DFT results

## VNbC [P4/nmm, No. 129]
optB86b-vdW results
volume: 12 Å³/atom